{"compound": "palladium silicide (Pd2Si)", "space_group": "P-62m, #189", "system": "unsupported 0.19-nm-thick nanosheet with (0001) faces, made, 1 atomic layer, both faces Pd/Si-terminated and cut 1.75 Å above the next Pd/Si layer, 300 K, current along [1-100]", "method": "r²SCAN", "remark": "not checked against measurements", "ratio to the bulk's conductivity (at the same constant relaxation time)": 4.13}